Calculated properties

Compound, Symmetry, Case, Theory, Remark, Result
Al2Co3Fe, "P4/mmm, tetragonal", (110)-oriented surface, RPBE, -, adsorption energy of H by RPBE -0.50 eV; adsorption energy of N by RPBE -0.49 eV; adsorption energy of H less that of N by RPBE -0.003 eV
Ag2CdSiTe4, I-4, (110) surface, RPBE, relaxed again to a volume 13% larger than its try's, adsorption energy of H by RPBE 0.44 eV
Sn2MoNb4Si, "I4/mcm, tetragonal", "(100)-oriented surface, slab: large", RPBE, -, adsorption energy of H by RPBE -0.85 eV
Cu2GdLiP2, "P-3m1, trigonal", (0001)-oriented surface, RPBE, -, adsorption energy of H by RPBE 0.30 eV; adsorption energy of S by RPBE -0.36 eV; adsorption energy of H less that of S by RPBE 0.67 eV
MgMnGe, P4/nmm, (001) surface, RPBE, -, adsorption energy of H by RPBE 0.36 eV; adsorption energy of N by RPBE 0.81 eV; adsorption energy of H less that of N by RPBE -0.44 eV
Zn5Tb4Ge6, "Cmc21, orthorhombic", -, RPBE, −0.24 eV on another face, adsorption energy of H by RPBE -0.52 eV
Ga4NiTm, "Cmcm, orthorhombic", (112)-oriented surface, RPBE, -, adsorption energy of H by RPBE -0.33 eV
ZnTi3N2, P63/mmc, "(10-10) surface, slab: large", RPBE, -, adsorption energy of H by RPBE -0.833 eV
Pd5ScGe, "P4/mmm, tetragonal", (001)-oriented surface, RPBE, -, adsorption energy of H by RPBE -0.32 eV
Zn3Ni4Si, "P4/mmm, tetragonal", (104)-oriented surface, RPBE, -, adsorption energy of H by RPBE -0.38 eV
NaCl-type lanthanum monophosphide, -, (100)-oriented surface, RPBE, -, adsorption energy of H by RPBE 0.469 eV; adsorption energy of CO by RPBE -0.23 eV; adsorption energy of H less that of CO by RPBE 0.70 eV
Al2Zr3, "P42/mnm, tetragonal", (310)-oriented surface, RPBE, -, adsorption energy of H by RPBE -1.04 eV; adsorption energy of OH by RPBE -2.42 eV; adsorption energy of H less that of OH by RPBE 1.38 eV
Pd7Te, Fm-3m, (111) surface, RPBE, -, adsorption energy of H by RPBE -0.43 eV; adsorption energy of CO by RPBE -1.555 eV; adsorption energy of H less that of CO by RPBE 1.13 eV
Pd5Se8, "F-43m, cubic", (111)-oriented surface, RPBE, -, adsorption energy of H by RPBE 0.04 eV; adsorption energy of S by RPBE 0.42 eV; adsorption energy of H less that of S by RPBE -0.38 eV
InPdMg, "F-43m, cubic", (111)-oriented surface, RPBE, -, adsorption energy of H by RPBE 0.00 eV; adsorption energy of OH by RPBE -0.49 eV; adsorption energy of H less that of OH by RPBE 0.49 eV
tetragonal triiron boride, "I-4, tetragonal", (110)-oriented surface, RPBE, -, adsorption energy of H by RPBE -0.044 eV